First-principles data

According to DFT-PBEsol, SnGe3 (space group R-3m, no. 166) ([11-20] axis strained uniaxially by +3%) has a density of states within about 0.2 eV of the Fermi level of 0.073 states/eV per atom, an energy relative to the unstrained cell of 6.132 meV/atom and a uniaxial stress, positive in tension of 2.552 GPa.
At the DFT-PBEsol level, Fe3Ga2Al (space group P4/mmm, no. 123) shows a density of states within about 0.2 eV of the Fermi level of 1.089 states/eV per atom, a spin polarisation near the Fermi level of -71.91 %, a shear modulus (Hill average) of 97.93 GPa, a Young's modulus (Hill average) of 251.5 GPa, an elastic constant C11 of 265.9 GPa and an elastic constant C12 of 154.9 GPa.
At the rev-vdW-DF2+U level, Na2Pd3 (space group Immm, no. 71) shows a density of states within about 0.2 eV of the Fermi level of 0.524 states/eV per atom.
At the r2SCAN+SOC level, Mo6RuAl (space group Pm-3, no. 200) (remark: doubtful: the average over energy may be far from the value at the Fermi level itself, and can even change the other way) shows a density of states within about 0.2 eV of the Fermi level of 1.172 states/eV per atom.